First-principles data

The Ti_Hf–Al_Hf center in HfZrO4 (space group Pc) (polar orthorhombic phase, Hf and Zr in alternate (001) planes, charge 0, spin 1/2, about C1 symmetry, nucleus: Zr with 7 O at 2.05 to 2.34 Å, 3.57 Å from the atom with the most spin) was studied in r2SCAN on HSE06 geometries (remark: a lower, rearranged state exists; the isotropic part is numerically unsure by about 3 MHz; the isotropic part lacks core polarization; in a test radical the isotropic part was over 25% off the all-electron value), where its isotropic ⁹¹Zr HFCC equals 2.49 MHz.